3C-carborundum (No. 216), Ta_i, dopant-favourable growth limit, μ_Ta − μ_Ta(elemental) = -0.98 eV
functional: r²SCAN with HSE06 band edges
remark: a lower state may be missing; an unsure finite-size correction; not checked against measurements
defect formation energy of the +5 charge state for EF at the valence band edge: 6.06 eV
defect formation energy of the +4 charge state for EF at the valence band edge: 6.50 eV
defect formation energy of the +3 charge state for EF at the valence band edge: 7.05 eV
formation energy with the Fermi level at midgap: 10.39 eV

3C-gallium monophosphide, F_P, growth conditions chosen to minimise the dopant's formation energy, chemical potentials of -3.88 eV (F) and -1.05 eV (P) referenced to the elements
functional: r²SCAN with HSE06 band edges
remark: not checked against measurements
defect formation energy of the +2 charge state for EF at the valence band edge: 0.71 eV
defect formation energy of the +1 charge state for EF at the valence band edge: 1.55 eV
defect formation energy of the 0 charge state for EF at the valence band edge: 2.19 eV
formation energy with the Fermi level at midgap: 2.19 eV

CuAu-ordered GaAlAs2 (P-4m2), Na on Ga's site, an ordered alloy, in the growth that favours it most, with chemical potentials relative to the elements of -0.85 eV for Na and -0.72 eV for Ga
functional: r²SCAN with HSE06 band edges
remark: not checked against measurements
defect formation energy of the 0 charge state for EF at the valence band edge: 3.15 eV
defect formation energy of the -1 charge state for EF at the valence band edge: 3.28 eV
defect formation energy of the -2 charge state for EF at the valence band edge: 3.86 eV
formation energy with the Fermi level at midgap: 2.01 eV

rutile tin(IV) oxide (No. 136), Cu_Sn, growth conditions chosen to minimise the dopant's formation energy, chemical potentials of -0.47 eV (Cu) and -3.41 eV (Sn) referenced to the elements
functional: r²SCAN with HSE06 band edges
remark: not checked against measurements
defect formation energy of the +1 charge state for EF at the valence band edge: 2.61 eV
defect formation energy of the 0 charge state for EF at the valence band edge: 3.27 eV
defect formation energy of the -1 charge state for EF at the valence band edge: 4.30 eV
defect formation energy of the -2 charge state for EF at the valence band edge: 7.39 eV
formation energy with the Fermi level at midgap: 2.88 eV

cubic yttrium sesquioxide (No. 206), B_Y, site 8a, first shell 6 × O at 2.28 Å on average, in the dopant's best-case growth limit, with B at -5.54 eV and Y at -8.04 eV versus their elemental reference phases
functional: r²SCAN with HSE06 band edges
remark: not checked against measurements
defect formation energy of the +3 charge state for EF at the valence band edge: 0.70 eV
defect formation energy of the +2 charge state for EF at the valence band edge: 1.58 eV
defect formation energy of the 0 charge state for EF at the valence band edge: 3.06 eV
formation energy with the Fermi level at midgap: 3.06 eV

rhombohedral germanium(II) telluride, Ag_Ge, growth conditions chosen to minimise the dopant's formation energy, chemical potentials of -0.12 eV (Ag) and -0.06 eV (Ge) referenced to the elements
functional: r²SCAN+rVV10 with HSE06 band edges
remark: not checked against measurements
defect formation energy of the -1 charge state for EF at the valence band edge: 0.11 eV
formation energy with the Fermi level at midgap: -0.25 eV

sinoite (disilicon dinitride oxide), B_i, dopant-favourable growth limit, μ_B − μ_B(elemental) = -0.45 eV
functional: r²SCAN with HSE06 band edges
remark: a lower state may be missing; not checked against measurements
defect formation energy of the +2 charge state for EF at the valence band edge: 0.65 eV
defect formation energy of the +1 charge state for EF at the valence band edge: 2.63 eV
defect formation energy of the 0 charge state for EF at the valence band edge: 4.91 eV
defect formation energy of the -1 charge state for EF at the valence band edge: 8.30 eV
defect formation energy of the -2 charge state for EF at the valence band edge: 13.73 eV
formation energy with the Fermi level at midgap: 4.91 eV

dizinc stannate (No. 91), Hf_Zn, site 4a, first shell 6 × O at 2.13 Å on average, in the dopant's best-case growth limit, with Hf at -5.8 eV and Zn at -0.48 eV versus their elemental reference phases
functional: r²SCAN with HSE06 band edges
remark: not checked against measurements
defect formation energy of the +2 charge state for EF at the valence band edge: -4.43 eV
formation energy with the Fermi level at midgap: -1.16 eV

wurtzite aluminium nitride, Ti_i, dopant-favourable growth limit, μ_Ti − μ_Ti(elemental) = -0.99 eV
functional: r²SCAN with HSE06 band edges
remark: a lower state may be missing; an unsure finite-size correction; not checked against measurements
defect formation energy of the +4 charge state for EF at the valence band edge: -2.23 eV
defect formation energy of the +3 charge state for EF at the valence band edge: -1.19 eV

rutile MgF2 (P42/mnm), interstitial B, in the growth that favours it most, with chemical potentials relative to the elements of 0 eV for B
functional: r²SCAN with HSE06 band edges
remark: a lower state may be missing; not checked against measurements
defect formation energy of the +1 charge state for EF at the valence band edge: -0.10 eV
defect formation energy of the 0 charge state for EF at the valence band edge: 7.17 eV
defect formation energy of the -1 charge state for EF at the valence band edge: 14.89 eV
defect formation energy of the -2 charge state for EF at the valence band edge: 24.48 eV

In3AlAs4 (P-43m), B on As's site, an ordered alloy, in the growth that favours it most, with chemical potentials relative to the elements of -0.12 eV for B and -0.72 eV for As
functional: r²SCAN+rVV10 with HSE06 band edges
remark: not converged with the cell's size; not checked against measurements
defect formation energy of the 0 charge state for EF at the valence band edge: 3.39 eV

wurtzite cadmium monosulfide, Hf_Cd, growth conditions chosen to minimise the dopant's formation energy, chemical potentials of -2.27 eV (Hf) and 0 eV (Cd) referenced to the elements
functional: r²SCAN+rVV10 with HSE06 band edges + a hydrogenic model with r²SCAN's band mass
remark: not checked against measurements
defect formation energy of the 0 charge state for EF at the valence band edge: 2.33 eV

2H-WS2 (P63/mmc), interstitial Ti, in the growth that favours it most, with chemical potentials relative to the elements of -2.13 eV for Ti
functional: r²SCAN+rVV10 with HSE06 band edges
remark: a lower state may be missing; not checked against measurements
defect formation energy of the +3 charge state for EF at the valence band edge: 2.26 eV
defect formation energy of the +2 charge state for EF at the valence band edge: 1.94 eV
defect formation energy of the +1 charge state for EF at the valence band edge: 2.83 eV
defect formation energy of the 0 charge state for EF at the valence band edge: 4.39 eV
formation energy with the Fermi level at midgap: 3.52 eV

zincblende zinc telluride, Co_i, dopant-favourable growth limit, μ_Co − μ_Co(elemental) = 0 eV
functional: r²SCAN+rVV10 with HSE06 band edges
remark: a lower state may be missing; not checked against measurements
defect formation energy of the +2 charge state for EF at the valence band edge: 1.11 eV
defect formation energy of the +1 charge state for EF at the valence band edge: 0.85 eV
defect formation energy of the 0 charge state for EF at the valence band edge: 2.64 eV
defect formation energy of the -1 charge state for EF at the valence band edge: 4.82 eV
defect formation energy of the -2 charge state for EF at the valence band edge: 7.05 eV
formation energy with the Fermi level at midgap: 2.02 eV

cubic gallium monoarsenide, Al_i, using elemental reference phases for the atomic chemical potentials
functional: HSE06
remark: a lower state may be missing; not checked against measurements
defect formation energy of the +3 charge state for EF at the valence band edge: 1.16 eV

hexagonal molybdenum(IV) telluride, S_Te, growth conditions chosen to minimise the dopant's formation energy, chemical potentials of -1.39 eV (S) and -0.35 eV (Te) referenced to the elements
functional: r²SCAN+rVV10 with HSE06 band edges
remark: not checked against measurements
defect formation energy of the 0 charge state for EF at the valence band edge: 0.17 eV
formation energy with the Fermi level at midgap: 0.17 eV

cubic strontium titanium trioxide, Zr_Sr, growth conditions chosen to minimise the dopant's formation energy, chemical potentials of -1.88 eV (Zr) and -2.26 eV (Sr) referenced to the elements
functional: r²SCAN with HSE06 band edges
remark: not checked against measurements
defect formation energy of the +2 charge state for EF at the valence band edge: -5.41 eV
formation energy with the Fermi level at midgap: -2.08 eV

tetragonal perovskite barium metatitanate, P_Ti, growth conditions chosen to minimise the dopant's formation energy, chemical potentials of -0.32 eV (P) and -2.32 eV (Ti) referenced to the elements
functional: r²SCAN with HSE06 band edges + a hydrogenic model with r²SCAN's band mass
remark: the perfect host is probably unstable at 0 K; not checked against measurements
defect formation energy of the 0 charge state for EF at the valence band edge: 2.48 eV

2H-WSe2 (P63/mmc), Sn on W's site, in the growth that favours it most, with chemical potentials relative to the elements of -0.58 eV for Sn and -1.09 eV for W
functional: r²SCAN+rVV10 with HSE06 band edges
remark: the defect may not keep this charge in a larger cell; not checked against measurements
defect formation energy of the +2 charge state for EF at the valence band edge: 4.01 eV

alpha-quartz silicon(IV) oxide (No. 154), Sc_Si, growth conditions chosen to minimise the dopant's formation energy, chemical potentials of -8.22 eV (Sc) and -6.86 eV (Si) referenced to the elements
functional: r²SCAN with HSE06 band edges + a polaron self-interaction correction
remark: not converged with the cell's size; not checked against measurements
defect formation energy of the 0 charge state for EF at the valence band edge: 3.12 eV

B-diniobium pentoxide (No. 15), Cl_O, at the 8f Wyckoff position with 2 Nb nearest neighbors averaging 1.94 Å, under the most favorable growth conditions for the defect, Δμ_Cl = -1.6 eV and Δμ_O = -3.19 eV with respect to the pure elements
functional: r²SCAN with HSE06 band edges + a polaron self-interaction correction
remark: not converged with the cell's size; not checked against measurements
defect formation energy of the 0 charge state for EF at the valence band edge: 1.50 eV

hafnium zirconate (No. 65), W_i, using elemental reference phases for the atomic chemical potentials
functional: HSE06
remark: a lower state may be missing; a hybrid suits this metal reservoir poorly; not checked against measurements
defect formation energy of the +1 charge state for EF at the valence band edge: 1.81 eV
defect formation energy of the 0 charge state for EF at the valence band edge: 5.94 eV
defect formation energy of the -2 charge state for EF at the valence band edge: 15.54 eV
defect formation energy of the -4 charge state for EF at the valence band edge: 25.58 eV

YAG (yttrium aluminium garnet), Ti_i, dopant-favourable growth limit, μ_Ti − μ_Ti(elemental) = -0.41 eV
functional: r²SCAN with HSE06 band edges
remark: a lower state may be missing; an unsure finite-size correction; not checked against measurements
defect formation energy of the +4 charge state for EF at the valence band edge: -10.74 eV
defect formation energy of the +3 charge state for EF at the valence band edge: -7.83 eV
formation energy with the Fermi level at midgap: 1.55 eV

2H-MoS2 (P63/mmc), interstitial Ta, in the growth that favours it most, with chemical potentials relative to the elements of -0.97 eV for Ta
functional: r²SCAN+rVV10 with HSE06 band edges
remark: a lower state may be missing; the defect may not keep this charge in a larger cell; an unsure finite-size correction; not checked against measurements
defect formation energy of the +4 charge state for EF at the valence band edge: 3.01 eV

ZrO2 (P42/nmc), interstitial Ni, in the growth that favours it most, with chemical potentials relative to the elements of 0 eV for Ni
functional: r²SCAN with HSE06 band edges
remark: a lower state may be missing; not checked against measurements
defect formation energy of the +3 charge state for EF at the valence band edge: -5.32 eV
defect formation energy of the +2 charge state for EF at the valence band edge: -3.64 eV
defect formation energy of the +1 charge state for EF at the valence band edge: -0.17 eV
defect formation energy of the 0 charge state for EF at the valence band edge: 4.12 eV
formation energy with the Fermi level at midgap: 2.07 eV

HfO2 (Pca21), Br on O's site, on the 4a site with 3 Hf + 1 O neighbours at a mean 2.21 Å, in the growth that favours it most, with chemical potentials relative to the elements of -1.93 eV for Br and -5.54 eV for O
functional: r²SCAN with HSE06 band edges
remark: not converged with the cell's size; not checked against measurements
defect formation energy of the +1 charge state for EF at the valence band edge: -0.35 eV
formation energy with the Fermi level at midgap: 2.69 eV

ZB indium monophosphide, Gd_In, growth conditions chosen to minimise the dopant's formation energy, chemical potentials of -3.01 eV (Gd) and 0 eV (In) referenced to the elements
functional: r²SCAN+rVV10 with HSE06 band edges
remark: the guest's 4f shell is frozen; not checked against measurements
defect formation energy of the 0 charge state for EF at the valence band edge: 1.78 eV
formation energy with the Fermi level at midgap: 1.78 eV

LiNbO3-type lithium metatantalate, In_Ta, growth conditions chosen to minimise the dopant's formation energy, chemical potentials of -2.98 eV (In) and -8.51 eV (Ta) referenced to the elements
functional: r²SCAN with HSE06 band edges
remark: not checked against measurements
defect formation energy of the +2 charge state for EF at the valence band edge: 1.85 eV
defect formation energy of the +1 charge state for EF at the valence band edge: 3.16 eV
defect formation energy of the 0 charge state for EF at the valence band edge: 4.59 eV
defect formation energy of the -2 charge state for EF at the valence band edge: 6.35 eV
formation energy with the Fermi level at midgap: 0.92 eV

bixbyite diindium trioxide (No. 206), Zr_In, at the 24d position, 6 × O at ⟨d⟩ = 2.19 Å, dopant-favourable limit of the growth conditions (Δμ_Zr = -5.1 eV, Δμ_In = -0.02 eV, zero = pure element)
functional: r²SCAN with HSE06 band edges + a hydrogenic model with r²SCAN's band mass
remark: not checked against measurements
defect formation energy of the 0 charge state for EF at the valence band edge: -0.20 eV

diamond-cubic germanium (No. 227), Mn_Ge, growth conditions chosen to minimise the dopant's formation energy, chemical potentials of -0.45 eV (Mn) and 0 eV (Ge) referenced to the elements
functional: r²SCAN with HSE06 band edges
remark: an unsure finite-size correction; not checked against measurements
defect formation energy of the -1 charge state for EF at the valence band edge: 1.76 eV
defect formation energy of the -2 charge state for EF at the valence band edge: 2.59 eV
formation energy with the Fermi level at midgap: 1.38 eV

alpha-Si3N4 (P31c), interstitial Pd, with the pure elements as reservoirs
functional: HSE06
remark: a lower state may be missing; a hybrid suits this metal reservoir poorly; not checked against measurements
defect formation energy of the -4 charge state for EF at the valence band edge: 24.74 eV

zinc-blende GeSi (F-43m), Zr on Ge's site, in the growth that favours it most, with chemical potentials relative to the elements of -1.99 eV for Zr and 0 eV for Ge
functional: r²SCAN with HSE06 band edges
remark: not checked against measurements
defect formation energy of the 0 charge state for EF at the valence band edge: 4.15 eV
defect formation energy of the -1 charge state for EF at the valence band edge: 5.57 eV
defect formation energy of the -2 charge state for EF at the valence band edge: 6.65 eV
defect formation energy of the -3 charge state for EF at the valence band edge: 8.28 eV
formation energy with the Fermi level at midgap: 4.15 eV